According to DFT-r2SCAN, an N dangling bond (backed by two Si and one Al) with Se in place of the N near the interface of Si3N4 on the polar faces of Al0.25Ga0.75N (1.1 Å into the amorphous Si3N4 from interface 1, the metal face, (0001), of Al0.25Ga0.75N against Si3N4) (remark: one site in one model; not checked against measurements) has a passivation reaction energy (negative if exothermic) exchanging atoms with trigonal Se and N2 molecules (Fermi level at mid-gap of Al0.25Ga0.75N) of 0.96 eV.